Simulation summary

[r2SCAN] calcium cyanamide (R-3m), +4.5% uniaxial strain along [0001]: theoretical lowest direct band-gap energy E_dir = 4.378 eV
[r2SCAN+D3(BJ)] HgZn2S3 (P3m1): theoretical lowest direct band-gap energy E_dir = 1.164 eV